Calculated properties

* amorphous indium gallium oxide with an atomic In:Ga ratio of 1:5, Ga atom (with a share of the trapped electrons; neighbours O at 1.86, 1.91 and 1.98 Å; nearest metal Ga at 2.38 Å; 5.47 Å from the defect) at interstitial H (charge -1; as a hydroxyl; nearest metals Ga at 2.6 Å, Ga at 2.6 Å, Ga at 2.8 Å, Ga at 2.8 Å and In at 3.0 Å): DFT (r2SCAN) (remark: a learned potential made the glass; the structure isn't a minimum in HSE06; metals trap two of the electrons, and in HSE06 such forms are almost never as stable as charge +1; includes a lasting rearrangement of the glass) additional s electron count in the atom's sphere compared with its defect-free value 0.12
* amorphous In-Ga-Zn-O (In:Ga:Zn = 2:1:2), In atom (with a share of the trapped electrons; neighbours O at 2.11, 2.13, 2.14 and 2.39 Å; nearest metal Ga at 3.00 Å; 1.9 Å from the defect) at an O vacancy (charge 0; the missing O was bonded to 2 In and 2 Ga; nearest metals In at 1.9 Å, Ga at 2.1 Å, Ga at 2.2 Å, In at 2.4 Å and Zn at 2.9 Å): DFT (r2SCAN) (remark: a learned potential made the glass; it may ionize in a larger cell) additional s electron count in the atom's sphere compared with its defect-free value 0.12
* amorphous indium gallium oxide with an atomic In:Ga ratio of 1:2, Ga atom (with a share of the trapped electrons; neighbours O at 1.88, 1.90 and 1.92 Å; nearest metal In at 2.60 Å; 2.47 Å from the defect) at interstitial H (charge -1; as a hydroxyl; nearest metals Ga at 2.5 Å, Ga at 2.6 Å, In at 2.8 Å, In at 3.0 Å and In at 3.1 Å): DFT (r2SCAN) (remark: a learned potential made the glass; metals trap two of the electrons, and in HSE06 such forms are almost never as stable as charge +1; includes a lasting rearrangement of the glass) additional s electron count in the atom's sphere compared with its defect-free value 0.07
* amorphous In-Ga-Zn-O (In:Ga:Zn = 5:1:6), In atom (with a share of the trapped electrons; neighbours O at 2.13, 2.13 and 2.22 Å; nearest metal Ga at 2.95 Å; 1.57 Å from the defect) at an O vacancy (charge 0; the missing O was bonded to 2 In and 1 Ga; nearest metals In at 1.6 Å, Ga at 1.7 Å, In at 2.4 Å, Zn at 3.3 Å and In at 3.6 Å): DFT (r2SCAN) (remark: a learned potential made the glass; it may ionize in a larger cell) additional s electron count in the atom's sphere compared with its defect-free value 0.16
* amorphous In-Ga-Zn-O (In:Ga:Zn = 2:3:1), Ga atom (with a share of the trapped electrons; neighbours O at 1.81, 1.91 and 1.95 Å; nearest metal In at 2.57 Å; 3.46 Å from the defect) at interstitial H (charge -1; as a hydroxyl; nearest metals Ga at 2.3 Å, Zn at 2.5 Å, Zn at 2.8 Å, Ga at 2.9 Å and In at 2.9 Å): DFT (r2SCAN) (remark: a learned potential made the glass; it may ionize in a larger cell; metals trap two of the electrons, and in HSE06 such forms are almost never as stable as charge +1) additional s electron count in the atom's sphere compared with its defect-free value 0.09
* amorphous In-Ga-Zn-O (In:Ga:Zn = 2:1:3), In atom (with a share of the trapped electrons; neighbours O at 2.16, 2.18, 2.23 and 2.39 Å; nearest metal Zn at 2.67 Å; 2.56 Å from the defect) at an O vacancy holding one H (charge -1; as H on metal; the missing O was bonded to 3 In; nearest metals In at 2.1 Å, In at 2.6 Å, In at 2.6 Å, Ga at 2.6 Å and Ga at 3.1 Å): DFT (r2SCAN) (remark: a learned potential made the glass; the structure isn't a minimum in HSE06; it may ionize in a larger cell; metals trap two of the electrons, and in HSE06 such forms are almost never as stable as charge +1) additional s electron count in the atom's sphere compared with its defect-free value 0.15
* amorphous In-Ga-Zn-O (In:Ga:Zn = 4:1:1), In atom (with a share of the trapped electrons; neighbours O at 2.19, 2.21, 2.24, 2.30 and 2.42 Å; nearest metal In at 2.86 Å; 2.58 Å from the defect) at an O vacancy holding one H (charge -1; as H on metal; the missing O was bonded to 3 In; nearest metals In at 1.4 Å, In at 2.2 Å, In at 2.6 Å, In at 3.6 Å and Ga at 3.8 Å): DFT (r2SCAN) (remark: a learned potential made the glass; metals trap two of the electrons, and in HSE06 such forms are almost never as stable as charge +1; includes a lasting rearrangement of the glass) additional s electron count in the atom's sphere compared with its defect-free value 0.10
* amorphous In-Ga-Zn-O (In:Ga:Zn = 3:1:2), In atom (with a share of the trapped electrons; neighbours O at 2.06, 2.15 and 2.16 Å; nearest metal In at 2.87 Å; 1.28 Å from the defect) at an O vacancy with one H 4.0 Å away (charge -1; as H on metal; the missing O was bonded to 2 In and 2 Zn; the metals nearest to the vacant site are In at 1.3 Å, In at 1.7 Å, In at 2.8 Å, Zn at 3.8 Å and Ga at 3.8 Å): DFT (r2SCAN) (remark: a learned potential made the glass; metals trap two of the electrons, and in HSE06 such forms are almost never as stable as charge +1) additional s electron count in the atom's sphere compared with its defect-free value 0.15
* amorphous gallium zinc oxide with an atomic Ga:Zn ratio of 2:1, Ga atom (with a share of the trapped electrons; neighbours O at 1.87, 1.89 and 1.92 Å; nearest metal Zn at 2.31 Å; 4.15 Å from the defect) at interstitial H (charge -1; as a hydroxyl; nearest metals Zn at 2.2 Å, Zn at 2.5 Å, Ga at 2.5 Å, Ga at 2.7 Å and Ga at 2.7 Å): DFT (r2SCAN) (remark: a learned potential made the glass; the structure isn't a minimum in HSE06; metals trap two of the electrons; includes a lasting rearrangement of the glass) additional s electron count in the atom's sphere compared with its defect-free value 0.14
* amorphous indium zinc oxide with an atomic In:Zn ratio of 2:1, In atom (with a share of the trapped electrons; neighbours O at 2.07, 2.14 and 2.22 Å; nearest metal Zn at 2.58 Å; 1.84 Å from the defect) at an O vacancy (charge 0; the missing O was bonded to 3 In and 1 Zn; nearest metals Zn at 1.8 Å, In at 1.8 Å, In at 2.5 Å, In at 2.7 Å and Zn at 3.8 Å): DFT (r2SCAN) (remark: a learned potential made the glass) additional s electron count in the atom's sphere compared with its defect-free value 0.15
* amorphous indium gallium oxide with an atomic In:Ga ratio of 1:1, Ga atom (with a share of the trapped electrons; neighbours O at 1.84, 1.94, 2.06 and 2.21 Å; nearest metal In at 2.69 Å; 1.7 Å from the defect) at an O vacancy holding one H (charge -1; as H on metal; the missing O was bonded to 3 In and 1 Ga; nearest metals Ga at 1.7 Å, In at 2.0 Å, In at 2.4 Å, In at 2.7 Å and In at 2.9 Å): DFT (r2SCAN) (remark: a learned potential made the glass; the structure isn't a minimum in HSE06; it may ionize in a larger cell; metals trap two of the electrons, and in HSE06 such forms are almost never as stable as charge +1) additional s electron count in the atom's sphere compared with its defect-free value 0.14
* amorphous gallium zinc oxide with an atomic Ga:Zn ratio of 5:1, Zn atom (with a share of the trapped electrons; neighbours O at 1.96, 2.01 and 2.04 Å; nearest metal Ga at 2.54 Å; 2.29 Å from the defect) at interstitial H (charge -1; as a hydroxyl; nearest metals Zn at 2.3 Å, Ga at 2.3 Å, Ga at 2.4 Å, Ga at 2.7 Å and Ga at 3.0 Å): DFT (r2SCAN) (remark: a learned potential made the glass; metals trap two of the electrons; includes a lasting rearrangement of the glass) additional s electron count in the atom's sphere compared with its defect-free value 0.06
* amorphous indium gallium oxide with an atomic In:Ga ratio of 2:1, In atom (with a share of the trapped electrons; neighbours O at 2.05, 2.20, 2.28 and 2.52 Å; nearest metal In at 2.97 Å; 1.61 Å from the defect) at an O vacancy with one H 4.1 Å away (charge -1; as H on metal; the missing O was bonded to 1 In and 2 Ga; the metals nearest to the vacant site are In at 1.6 Å, In at 1.6 Å, In at 2.9 Å, In at 3.2 Å and Ga at 3.5 Å): DFT (r2SCAN) (remark: a learned potential made the glass; metals trap two of the electrons, and in HSE06 such forms are almost never as stable as charge +1) additional s electron count in the atom's sphere compared with its defect-free value 0.12
* amorphous In-Ga-Zn oxide (In:Ga:Zn = 3:1:1), Ga atom (with a share of the trapped electrons; neighbours O at 1.87, 1.91 and 1.95 Å; nearest metal In at 2.63 Å; 1.64 Å from the defect) at an O vacancy with one H 4.0 Å away (charge -1; as H on metal; the missing O was bonded to 2 In and 2 Zn; the metals nearest to the vacant site are Ga at 1.6 Å, In at 1.6 Å, Zn at 2.1 Å, Ga at 3.2 Å and Zn at 3.4 Å): DFT (r2SCAN) (remark: a learned potential made the glass; it may ionize in a larger cell; metals trap two of the electrons, and in HSE06 such forms are almost never as stable as charge +1) additional s electron count in the atom's sphere compared with its defect-free value 0.11
* amorphous In-Ga-Zn-O (In:Ga:Zn = 2:1:1), Ga atom (with a share of the trapped electrons; neighbours O at 1.84, 1.96 and 2.04 Å; nearest metal In at 2.66 Å; 1.62 Å from the defect) at an O vacancy with one H 3.4 Å away (charge -1; as H on metal; the missing O was bonded to 3 In and 1 Zn; the metals nearest to the vacant site are Ga at 1.6 Å, In at 1.7 Å, In at 2.4 Å, Zn at 3.0 Å and In at 3.6 Å): DFT (r2SCAN) (remark: a learned potential made the glass; metals trap two of the electrons, and in HSE06 such forms are almost never as stable as charge +1) additional s electron count in the atom's sphere compared with its defect-free value 0.13
* amorphous In-Ga-Zn-O (In:Ga:Zn = 4:2:3), In atom (with a share of the trapped electrons; neighbours O at 2.05, 2.16, 2.20, 2.31 and 2.42 Å; nearest metal Zn at 2.98 Å; 2.14 Å from the defect) at an O vacancy with one H 3.4 Å away (charge -1; as H on metal; the missing O was bonded to 1 In, 1 Ga and 2 Zn; the metals nearest to the vacant site are In at 1.4 Å, In at 2.1 Å, In at 2.1 Å, Zn at 3.0 Å and Ga at 3.4 Å): DFT (r2SCAN) (remark: a learned potential made the glass; metals trap two of the electrons, and in HSE06 such forms are almost never as stable as charge +1) additional s electron count in the atom's sphere compared with its defect-free value 0.06